Calculated properties

| Compound | Space group | Method | E$_{f}$ [eV/atom] |
|---|---|---|---|
| trigonal Ag12 Al7 Sc2 | P$\bar{3}$ | DFT (r2SCAN) | -0.14 |
| NiPd3 | Pm-3m | DFT (r2SCAN) | 0.03 |
| K3NaNp2S6 | C2/m | r2SCAN+rVV10 | -1.77 |
| RbK3(SeO4)2 | P-3m1 | DFT (r2SCAN) | -1.51 |